Computed values

Fm-3m TaN(100) on Imm2 Cu2GeTe3(010) by r2SCAN+rVV10 => W$_{sep}$ 0.88 J/m2, d$_{min}$ (film–substrate) 2.83 Å, Φ(TaN) − Φ(Cu$_2$GeTe$_3$) -1.56 eV
Ti-terminated Ti$_2$AlN(0001) (211 MAX type)/Ba(110) interface by r2SCAN+rVV10 => W$_{sep}$ 2.03 J/m2, work of adhesion W$_{ad}$ (at most 2γ_metal) 0.80 J/m2, wetting angle 0 °, interfacial distance 3.05 Å